compound & space group & case & functional & remark & result \\
\hline
wurtzite AlN & - & Hf_Al, charge 0, spin 1/2, about Cs symmetry, nucleus: N with 3 Al at 1.87 to 1.90 Å and 1 Hf at 2.12 Å, 2.12 Å from the atom with the most spin & PBEsol on HSE06 geometries & - & isotropic hyperfine parameter A_iso of ¹⁴N 18.1 MHz; ¹⁴N dipolar HFCC A_dip (A∥ = A_iso + 2A_dip) 1.24 MHz; ¹⁴N quadrupole coupling constant e²qQ/h -0.68 MHz; spin density integrated over the atom's Voronoi cell 0.035 electrons \\
BN & F-43m & Be on B's site next to Mg on B's site, charge -1, spin 1/2, about Cs symmetry, nucleus: N with 2 B at 1.49 Å, 1 Be at 1.64 Å and 1 Mg at 1.85 Å, with the most spin & HSE & - & isotropic hyperfine parameter A_iso of ¹⁴N 30.4 MHz; ¹⁴N dipolar HFCC A_dip (A∥ = A_iso + 2A_dip) 31.0 MHz; ¹⁴N quadrupole coupling constant e²qQ/h 3.07 MHz; EFG asymmetry parameter η 0.82; spin density integrated over the atom's Voronoi cell 0.556 electrons; s contribution to the site's PAW-sphere spin magnetisation 0.018 electrons \\
wurtzite GaN & P63mc & Sc on Ga's site next to interstitial N, charge 0, spin 1/2, about C1 symmetry, nucleus: N with 1 N at 1.34 Å, 1 Ga at 1.84 Å and 1 Sc at 2.01 Å, part of the defect and with the most spin & r2SCAN on HSE06 geometries & in a test radical the isotropic part was over 25% off the all-electron value & isotropic hyperfine parameter A_iso of ¹⁴N 41.6 MHz; ¹⁴N dipolar HFCC A_dip (A∥ = A_iso + 2A_dip) 31.4 MHz \\